First-principles data

According to binary-encounter-Bethe (BEB) theory on Hartree-Fock orbitals with an ωB97M-V threshold, gaseous Ni(CO)2(OH2) (name: aquadicarbonylnickel) (remark: not checked against measurements; its ionization threshold is unsure; Hartree-Fock's electronic state may differ from DFT's) has a maximum total EI cross section of 11.0 Å² and a peak position of the electron-impact ionization cross section of 108 eV.
At the binary-encounter-Bethe (BEB) theory on Hartree-Fock orbitals with an ωB97M-V threshold level, gaseous BiF5 (name: bismuth pentafluoride) (remark: not checked against measurements) shows a maximum total EI cross section of 7.47 Å² and a peak position of the electron-impact ionization cross section of 122 eV.
At the binary-encounter-Bethe (BEB) theory on Hartree-Fock orbitals with an ωB97M-V threshold level, gaseous SF5Br (name: bromopentafluorosulfur) (remark: not checked against measurements) shows a maximum total EI cross section of 10.2 Å² and a peak position of the electron-impact ionization cross section of 104 eV.
At the binary-encounter-Bethe (BEB) theory on Hartree-Fock orbitals with an ωB97M-V threshold level, gaseous Ni(MeCp)F (name: fluoro(methylcyclopentadienyl)nickel) (remark: not checked against measurements; its ionization threshold is unsure; Hartree-Fock's electronic state may differ from DFT's) shows a maximum total EI cross section of 15.5 Å² and a peak position of the electron-impact ionization cross section of 88 eV.
At the binary-encounter-Bethe (BEB) theory on Hartree-Fock orbitals with an ωB97M-V threshold level, gaseous GeFI3 (name: fluorotriiodogermane) (remark: not checked against measurements) shows a maximum total EI cross section of 17.9 Å² and a peak position of the electron-impact ionization cross section of 60 eV.
According to binary-encounter-Bethe (BEB) theory on Hartree-Fock orbitals with an ωB97M-V threshold, gaseous Si(OMe)2(OtBu) (name: (tert-butoxo)dimethoxosilicon) (remark: not checked against measurements) has a maximum total EI cross section of 22.7 Å² and a peak position of the electron-impact ionization cross section of 82 eV.